First-principles data

Compound	Symmetry	System	Functional	Remark	Maximum zone-center phonon frequency (no LO-TO splitting) [1/cm]
tetragonal Y<sub>2</sub>CoPtB	P4/mmm, no. 123	(110)-plane biaxial strain: +3%, cell clamped out of plane	DFT (PBEsol)	without LO-TO splitting	666